Calculated properties

formula & symmetry & functional & result \\
\hline
BaSeF6 & R-3m, rhombohedral & DFT (r2SCAN) & ⟨V_Bader⟩(Ba) 26.7 Å3; ⟨V_Bader⟩(Se) 9.4 Å3; ⟨V_Bader⟩(F) 14.6 Å3 \\
Zr2TaMn & P4mm & DFT (r2SCAN) & ⟨V_Bader⟩(Zr) 18.6 Å3; ⟨V_Bader⟩(Ta) 19.6 Å3; ⟨V_Bader⟩(Mn) 16.6 Å3 \\
La8CoIrPd2 & P2/m & DFT (r2SCAN) & ⟨V_Bader⟩(La) 29.7 Å3; ⟨V_Bader⟩(Co) 28.6 Å3; ⟨V_Bader⟩(Ir) 38.1 Å3; ⟨V_Bader⟩(Pd) 38.2 Å3 \\
LiAcBiH & P3m1 & DFT (r2SCAN) & ⟨V_Bader⟩(Li) 3.5 Å3; ⟨V_Bader⟩(Ac) 27.1 Å3; ⟨V_Bader⟩(Bi) 46.4 Å3; ⟨V_Bader⟩(H) 11.4 Å3 \\
MgCPH6Cl3 & P1, triclinic & r2SCAN+rVV10 & ⟨V_Bader⟩(Mg) 5.5 Å3; ⟨V_Bader⟩(C) 13.6 Å3; ⟨V_Bader⟩(P) 8.4 Å3; ⟨V_Bader⟩(H) 7.6 Å3; ⟨V_Bader⟩(Cl) 32.4 Å3 \\
FeSrF5 & Cm, monoclinic & r2SCAN+U & ⟨V_Bader⟩(Sr) 17.4 Å3; ⟨V_Bader⟩(Fe) 7.3 Å3; ⟨V_Bader⟩(F) 15.3 Å3 \\
YOF & P21/c & DFT (r2SCAN) & ⟨V_Bader⟩(Y) 12.5 Å3; ⟨V_Bader⟩(O) 14.9 Å3; ⟨V_Bader⟩(F) 15.2 Å3 \\
o-P2O5 & - & DFT (r2SCAN) & ⟨V_Bader⟩(P) 3.0 Å3; ⟨V_Bader⟩(O) 16.3 Å3 \\
Au5Mn3 & P4/mmm, tetragonal & DFT (r2SCAN) & ⟨V_Bader⟩(Mn) 11.1 Å3; ⟨V_Bader⟩(Au) 20.0 Å3 \\
GaBr2F & Pnna & r2SCAN+rVV10 & ⟨V_Bader⟩(Ga) 11.3 Å3; ⟨V_Bader⟩(Br) 41.3 Å3; ⟨V_Bader⟩(F) 14.7 Å3 \\
A15 IrV3 & Pm-3n, cubic & DFT (r2SCAN) & ⟨V_Bader⟩(V) 10.4 Å3; ⟨V_Bader⟩(Ir) 22.6 Å3 \\
WCa2O5 & Pnma, orthorhombic & DFT (r2SCAN) & ⟨V_Bader⟩(Ca) 12.1 Å3; ⟨V_Bader⟩(W) 8.5 Å3; ⟨V_Bader⟩(O) 13.7 Å3 \\
MoTlCs2Br6 & Fm-3m, cubic & r2SCAN+U+rVV10 & ⟨V_Bader⟩(Cs) 42.7 Å3; ⟨V_Bader⟩(Tl) 28.1 Å3; ⟨V_Bader⟩(Mo) 15.2 Å3; ⟨V_Bader⟩(Br) 39.8 Å3 \\
PuCrS3 & Pnma, orthorhombic & DFT (r2SCAN) & ⟨V_Bader⟩(Cr) 9.6 Å3; ⟨V_Bader⟩(Pu) 19.1 Å3; ⟨V_Bader⟩(S) 21.5 Å3 \\
C13H17NO4 & P-1, triclinic & r2SCAN+rVV10 & ⟨V_Bader⟩(C) 8.8 Å3; ⟨V_Bader⟩(H) 6.1 Å3; ⟨V_Bader⟩(O) 16.0 Å3; ⟨V_Bader⟩(N) 13.3 Å3 \\
SrBr2O6 & Cc, monoclinic & DFT (r2SCAN) & ⟨V_Bader⟩(Sr) 16.9 Å3; ⟨V_Bader⟩(Br) 15.2 Å3; ⟨V_Bader⟩(O) 16.0 Å3 \\
Cu4SbP10 & R3m, rhombohedral & DFT (r2SCAN) & ⟨V_Bader⟩(Cu) 14.9 Å3; ⟨V_Bader⟩(Sb) 25.2 Å3; ⟨V_Bader⟩(P) 18.5 Å3 \\
KRbHI3 & Cmcm, orthorhombic & r2SCAN+rVV10 & ⟨V_Bader⟩(Rb) 30.5 Å3; ⟨V_Bader⟩(K) 23.1 Å3; ⟨V_Bader⟩(H) 5.6 Å3; ⟨V_Bader⟩(I) 60.9 Å3 \\
Al2GaPt4Y & R-3m, rhombohedral & DFT (r2SCAN) & ⟨V_Bader⟩(Y) 15.0 Å3; ⟨V_Bader⟩(Pt) 24.6 Å3; ⟨V_Bader⟩(Ga) 9.6 Å3; ⟨V_Bader⟩(Al) 6.1 Å3 \\
Rh4ZrLa2As3 & P-4m2, tetragonal & DFT (r2SCAN) & ⟨V_Bader⟩(La) 20.9 Å3; ⟨V_Bader⟩(Zr) 14.7 Å3; ⟨V_Bader⟩(Rh) 19.5 Å3; ⟨V_Bader⟩(As) 19.0 Å3 \\
InTi2P3O12 & R-3c, rhombohedral & r2SCAN+U & ⟨V_Bader⟩(In) 27.6 Å3; ⟨V_Bader⟩(Ti) 6.8 Å3; ⟨V_Bader⟩(P) 2.7 Å3; ⟨V_Bader⟩(O) 15.5 Å3 \\
Ti4N3S & P6_3/mmc, hexagonal & DFT (r2SCAN) & ⟨V_Bader⟩(Ti) 8.2 Å3; ⟨V_Bader⟩(N) 11.6 Å3; ⟨V_Bader⟩(S) 18.0 Å3 \\
Rb2SiBr6 & Fm-3m, cubic & r2SCAN+rVV10 & ⟨V_Bader⟩(Rb) 27.4 Å3; ⟨V_Bader⟩(Si) 6.5 Å3; ⟨V_Bader⟩(Br) 35.2 Å3 \\
Tm2H4S & R-3m, rhombohedral & DFT (r2SCAN) & ⟨V_Bader⟩(Tm) 13.3 Å3; ⟨V_Bader⟩(H) 7.1 Å3; ⟨V_Bader⟩(S) 23.0 Å3 \\